Computed values

Crystal, Space group, System, Method, Remark, Energy of substitution [eV]
BiSbTe2, P3m1, "substitutional Se impurity at the Sb site (site 1 of 3), 1-in-9 replacement", PBE+D3(BJ), doubtful, -0.11
Cd3HgS2Se2, Pmm2, "Sb substituting for S (next to 2 Cd and 2 Hg), 1 in 8", LDA, doubtful: it includes the strain energy of another functional's geometry, 1.97